DFT results

Within DFT-HSE06, Pt on Zr's site in monoclinic ZrO2 [P21/c] (charge -3, spin 1/2, about C1 symmetry, nucleus: Zr with 7 O at 2.08 to 2.31 Å and 1 Pt at 2.79 Å, 2.79 Å from the atom with the most spin) (remark: hardly checked against measurements for such a metal; this charge is never the stable one; the isotropic part lacks core polarization) is found to have an axial ⁹¹Zr hyperfine coupling b (A∥ = a + 2b) of -0.54 MHz.
Within PBEsol on HSE06 geometries, the nitrogen-aluminum pair (NO–AlZr) in ZrHfO₄ [Pc] (polar orthorhombic phase, Hf and Zr in alternate (001) planes, charge +1, spin 1/2, on the O site with 1 Hf and 2 Zr at a mean 2.11 Å, about C1 symmetry, nucleus: Zr with 7 O at 2.09 to 2.31 Å, 3.13 Å from the atom with the most spin) (remark: the isotropic part lacks core polarization) is found to have an axial ⁹¹Zr hyperfine coupling b (A∥ = a + 2b) of -3.02 MHz.